* Si on Hf's site in a stack of amorphous HfO2 and amorphous SiO2 between TiN(001) electrodes with 1.7 more O per nm², 3.4 Å from the electrode's outer plane at interface 1 (with the amorphous HfO2), in the amorphous HfO2, at a site bonded to 1 N + 6 O, 8.6×10¹³ per cm²: PBEsol (remark: one site in one model; not checked against measurements) defect formation energy at the electrode's Fermi energy, with chemical potentials taken from Si and hcp Hf 2.95 eV
* Al substituting for Hf in a stack of amorphous HfO2 sandwiched between TaN(001) electrodes, with 4.8 nm⁻² of excess O, in a-HfO2, 9.7 Å from the outermost atomic plane of the electrode at interface 1, coordinated by 7 O, 8.0×10¹³ cm⁻²: r2SCAN (remark: one site in one model; includes a wider rearrangement of the stack; not checked against measurements) E^f with the electron chemical potential at the electrode Fermi level, referred to elemental fcc Al and hcp Hf 0.34 eV
* interstitial hydrogen in a monoclinic HfO2(001) stack between Ti3AlC(001) electrodes, N = 7.5×10¹³ cm⁻², inside the electrode at 4.1 Å from interface 1: LAK (remark: one site in one model; not checked against measurements) E^f at E_F of the metal electrode, vs. H2 molecules 0.12 eV
* interstitial F in a stack of amorphous SiO2 sandwiched between Mo(110) electrodes, with an excess of 1.8 O per nm², interface 1, 5.7 Å from the electrode's outer plane, in the amorphous SiO2 film, 8.9×10¹³ /cm²: LAK (remark: one site in one model; includes a wider rearrangement of the stack; only one void was searched; not checked against measurements) E^f at E_F of the metal electrode, vs. F2 molecules -4.42 eV
* interstitial N in a stack of monoclinic ZrO2(010) between TiN(001) electrodes with 5.5 extra O per nm², 0.7 angstrom from the electrode's outer atomic plane at interface no. 1, 9.2×10¹³ per square centimetre: PBEsol (remark: one site in one model; includes a wider rearrangement of the stack; not checked against measurements) E^f at E_F of the metal electrode, vs. N2 molecules 1.05 eV
* Si on Mo's site in a stack of monoclinic HfO2(010) between Mo(110) electrodes with 5.6 more O per nm², topmost electrode plane facing the oxide at interface 1, 9 Mo + 2 O ligands, N_s = 9.4×10¹³ cm⁻²: LAK (remark: one site in one model; includes another atom's leaving its site; includes a wider rearrangement of the stack; not checked against measurements) formation energy at the electrode's Fermi level (against Si and bcc Mo) -0.67 eV
* Mg substituting for Hf in a stack of amorphous HfO2 sandwiched between TiN(001) electrodes, with 5.2 nm⁻² of excess O, 3.1 Å from the electrode's outer plane at interface 1, in the amorphous HfO2, at a site bonded to 1 N + 7 O, 8.6×10¹³ per cm²: HSE06 (remark: one site in one model; includes a wider rearrangement of the stack; a hybrid's energy for a metal is a doubtful reference; not checked against measurements) formation energy at the electrode's Fermi level (against hcp Mg and hcp Hf) 3.17 eV
* chlorine in place of oxygen in a stack of (010)-oriented monoclinic HfO2 between (110)-oriented tungsten electrodes with 5.6 additional oxygen atoms per square nanometer, 2.1 Å from the outermost electrode layer at interface 1, site with 2 Hf + 2 W nearest neighbours, areal density 9.4×10¹³ cm⁻²: PBEsol (remark: one site in one model; the defect moves or rebonds away from this site; includes another atom's leaving its site; includes a wider rearrangement of the stack; not checked against measurements) defect formation energy at the electrode Fermi level, referenced to Cl2 and O2 molecules 3.56 eV
* Ru-site La in the Ru(0001)/a-SiO2/Ru(0001) junction enriched in O by 1.1 atoms/nm², 1.2 Å from the outermost electrode layer at interface 1, site with 1 O + 9 Ru nearest neighbours, areal density 10.5×10¹³ cm⁻²: LAK (remark: one site in one model; the defect moves or rebonds away from this site; not checked against measurements) formation energy E_form at the metal electrode's Fermi level (chemical potentials from dhcp La and hcp Ru) -2.19 eV
* an N vacancy in a stack of amorphous SiO2 between TiN(001) electrodes with 1.7 more O per nm², 4.2 Å inside the electrode from interface 1, at a site bonded to 6 Ti, 8.6×10¹³ per cm²: r2SCAN (remark: one site in one model; not checked against measurements) E^f at E_F of the metal electrode, vs. N2 molecules 3.16 eV
* interstitial F in a stack of amorphous SiO2 sandwiched between W(110) electrodes, with an excess of 1.8 O per nm², 1.6 angstrom from the electrode's outer atomic plane at interface no. 1, 8.8×10¹³ per square centimetre: LAK (remark: one site in one model; not checked against measurements) E^f at E_F of the metal electrode, vs. F2 molecules -4.05 eV
* Al-for-Hf substitution in a metal-insulator-metal structure of orthorhombic Hf0.5Zr0.5O2 with TiN(111) contacts, 7.7 Å into the orthorhombic Hf0.5Zr0.5O2 from the electrode's terminating plane at interface 2, site bound to 7 O atoms, 6.3×10¹³/cm²: LAK (remark: one site in one model; far spins add noise; not checked against measurements) E^f with the electron chemical potential at the electrode Fermi level, referred to elemental fcc Al and hcp Hf 1.60 eV